Task: estimate the r2SCAN meta-GGA result for Pb5Hf4ZrO15 [R3c].
Answer: total magnetic moment per atom 0.00 μB per atom

Q: What does HSE06 hybrid DFT give for ScCrO3 [R3c]?
A: The total magnetic moment per atom is 0.00 μB per atom.

Task: estimate the HSE06 hybrid DFT result for Ba3Zn2(BO3)3F [Pnma].
Answer: total magnetic moment per atom 0.00 μB per atom

Task: estimate the HSEsol result for Zn2(NH2)F3 [P2221].
Answer: total magnetic moment per atom 0.00 μB per atom